With RPBE ΔSCF on r2SCAN+rVV10 geometries, we obtain for a surface Ru atom (bonded to 3 H and 9 Ru, and to Co of the adsorbate; level with the adsorbate-free surface's top heavy atom) beside reacted Co(CO)3(NO) (turned into C3HCoNO4 (with H from the slab, on H and Ru)) on Ru(0001), with a full layer of H in fcc hollows (coverage 0.99 per nm²) (remark: its lab check passed, but had no case like this; other products may be lower) a Ru 3d5/2 core-level binding energy (CLBE, Fermi-level reference, aligned to one measured peak) of 279.74 eV and a Ru 3d5/2 binding energy shift relative to the substrate peak of -0.26 eV.